Simulation summary

Crystal  Space group  System  Method  Remark  Result
antiferrodistortive STO  -  missing Ti atom, net magnetization 0 μB (q = -2), 1 μB (q = -3), metastable geometry for q = -2  DFT-HSE06  one charge is never the lowest (negative U); one vibration describes it poorly; depends on the cell's size; may include a distortion of the host itself; such values missed their lab check  effective mode energy in charge state -2, one-dimensional -2/-3 configuration coordinate 59 meV; effective mode energy in charge state -3, one-dimensional -2/-3 configuration coordinate 26 meV
alpha-quartz SiO2  P3221  Hf on Si's site next to interstitial F, net spin 0 μB at charge +1 and 1 μB at charge 0, in a metastable form at charge 0  DFT-r2SCAN  it has rearranged away from the named sites; the same atoms are lower as another defect; one vibration describes it poorly; one charge would lose its carrier to a band; such values missed their lab check  effective mode energy in charge state +1, one-dimensional +1/0 configuration coordinate 25 meV; effective mode energy in charge state 0, one-dimensional +1/0 configuration coordinate 26 meV
zinc blende gallium(III) arsenide  -  Zn substitutional on Ga complexed with a missing Ga atom, μ_tot(q = 0) = 2 μB, μ_tot(q = -1) = 1 μB  DD-r2SCAN  the same atoms are lower as another defect; it has rearranged away from the named sites; one vibration describes it poorly; such values missed their lab check  effective mode energy in charge state 0, one-dimensional 0/-1 configuration coordinate 13 meV; dimensionless Huang–Rhys coupling constant S for the defect relaxing in charge state -1 from its charge 0 geometry 45; effective mode energy in charge state -1, one-dimensional 0/-1 configuration coordinate 15 meV; emission linewidth at 0 K for electron capture by the 0 charge state 0.07 eV
magnesia (MgO)  #225  O self-interstitial, μ_tot(q = +1) = 1 μB, μ_tot(q = 0) = 0 μB  DFT-r2SCAN  such values missed their lab check  effective mode energy in charge state +1, one-dimensional +1/0 configuration coordinate 47 meV; Franck–Condon relaxation energy in charge state 0 after a vertical transition from charge state +1 0.95 eV; dimensionless Huang–Rhys coupling constant S for the defect relaxing in charge state 0 from its charge +1 geometry 13; effective mode energy in charge state 0, one-dimensional +1/0 configuration coordinate 63 meV; emission linewidth at 0 K for electron capture by the +1 charge state 0.64 eV
β-gallium(III) oxide  -  K substitutional on Ga, 4-coordinate Ga site, mean Ga–O bond length 1.84 Å, spin-only moments 4 μB (charge +2) and 3 μB (charge +1), charge +1 in a higher-lying local minimum  DFT-r2SCAN  the same atoms are lower as another defect; the spin is unsure; one charge would lose its carrier to a band; such values missed their lab check  effective mode energy in charge state +2, one-dimensional +2/+1 configuration coordinate 22 meV; Franck–Condon relaxation energy in charge state +1 after a vertical transition from charge state +2 0.83 eV; dimensionless Huang–Rhys coupling constant S for the defect relaxing in charge state +1 from its charge +2 geometry 21; effective mode energy in charge state +1, one-dimensional +2/+1 configuration coordinate 30 meV; emission linewidth at 0 K for electron capture by the +2 charge state 0.44 eV
IGZO (InGaZnO₄)  #10  Li substitutional on Zn complexed with a Li substitutional on Zn, ordered cation arrangement, net magnetization 1 μB (q = -1), 0 μB (q = -2)  DFT-r2SCAN  the pair isn't bound at some charges; such values missed their lab check  effective mode energy in charge state -1, one-dimensional -1/-2 configuration coordinate 20 meV; Franck–Condon relaxation energy in charge state -2 after a vertical transition from charge state -1 1.39 eV; dimensionless Huang–Rhys coupling constant S for the defect relaxing in charge state -2 from its charge -1 geometry 40; effective mode energy in charge state -2, one-dimensional -1/-2 configuration coordinate 31 meV
wurtzite GaN  P63mc  P on N's site next to Sc on Ga's site, net spin 1 μB at charge +1 and 0 μB at charge 0  DFT-r2SCAN  the pair isn't bound at some charges; one charge would lose its carrier to a band; such values missed their lab check  effective mode energy in charge state +1, one-dimensional +1/0 configuration coordinate 28 meV; Franck–Condon relaxation energy in charge state 0 after a vertical transition from charge state +1 0.27 eV; dimensionless Huang–Rhys coupling constant S for the defect relaxing in charge state 0 from its charge +1 geometry 4.9; effective mode energy in charge state 0, one-dimensional +1/0 configuration coordinate 37 meV; emission linewidth at 0 K for electron capture by the +1 charge state 0.33 eV
wurtzite ZnO  P63mc  Se on O's site, net spin 1 μB at charge +1 and 0 μB at charge 0  DFT-HSE06  such values missed their lab check  effective mode energy in charge state +1, one-dimensional +1/0 configuration coordinate 22 meV; Franck–Condon relaxation energy in charge state 0 after a vertical transition from charge state +1 0.61 eV; dimensionless Huang–Rhys coupling constant S for the defect relaxing in charge state 0 from its charge +1 geometry 18; effective mode energy in charge state 0, one-dimensional +1/0 configuration coordinate 27 meV; emission linewidth at 0 K for electron capture by the +1 charge state 0.38 eV
monoclinic hafnia  #14  Ca substitutional on Hf complexed with a H interstitial, μ_tot(q = +2) = 1 μB, μ_tot(q = +1) = 0 μB  DFT-HSE06  the same atoms are lower as another defect; such values missed their lab check  effective mode energy in charge state +2, one-dimensional +2/+1 configuration coordinate 25 meV; Franck–Condon relaxation energy in charge state +1 after a vertical transition from charge state +2 1.28 eV; dimensionless Huang–Rhys coupling constant S for the defect relaxing in charge state +1 from its charge +2 geometry 38; effective mode energy in charge state +1, one-dimensional +2/+1 configuration coordinate 29 meV; emission linewidth at 0 K for electron capture by the +2 charge state 0.54 eV
θ-aluminum oxide  -  missing Al atom, Al sublattice position coordinated by 4 O atoms, mean separation 1.77 Å, total spin magnetization 3 μB (charge state +2), 2 μB (charge state +1)  DFT-HSE06  the same atoms are lower as another defect; the spin is unsure; such values missed their lab check  effective mode energy in charge state +2, one-dimensional +2/+1 configuration coordinate 48 meV; Franck–Condon relaxation energy in charge state +1 after a vertical transition from charge state +2 1.61 eV; dimensionless Huang–Rhys coupling constant S for the defect relaxing in charge state +1 from its charge +2 geometry 27; effective mode energy in charge state +1, one-dimensional +2/+1 configuration coordinate 53 meV; emission linewidth at 0 K for electron capture by the +2 charge state 0.78 eV
monoclinic ZrO2  P21/c  Sr on Zr's site, net spin 0 μB at charge 0 and 1 μB at charge -1, in a metastable form at charge -1  HISS  one charge is never the lowest (negative U); one vibration describes it poorly; such values missed their lab check  effective mode energy in charge state 0, one-dimensional 0/-1 configuration coordinate 75 meV; dimensionless Huang–Rhys coupling constant S for the defect relaxing in charge state -1 from its charge 0 geometry 97; effective mode energy in charge state -1, one-dimensional 0/-1 configuration coordinate 40 meV
bixbyite In2O3  Ia-3  interstitial F, net spin 1 μB at charge 0 and 0 μB at charge -1  DD-r2SCAN  one vibration describes it poorly; such values missed their lab check  effective mode energy in charge state 0, one-dimensional 0/-1 configuration coordinate 21 meV; dimensionless Huang–Rhys coupling constant S for the defect relaxing in charge state -1 from its charge 0 geometry 60; effective mode energy in charge state -1, one-dimensional 0/-1 configuration coordinate 27 meV